Computed values

| compound | space group | case | method | near-Fermi-level density of states (DOS, window half-width ≈ 0.2 eV) [states/eV per atom] | ⟨vF⟩ [10⁵ m/s] | strain-induced change in total energy [meV/atom] | tension-positive uniaxial stress [GPa] |
|---|---|---|---|---|---|---|---|
| MoP (molybdenum monophosphide) | P6̄m2, no. 187 | under uniaxial strain of +3.6% in the [112̄0] direction | PBEsol | 0.430 | 5.762 | 15.35 | 9.123 |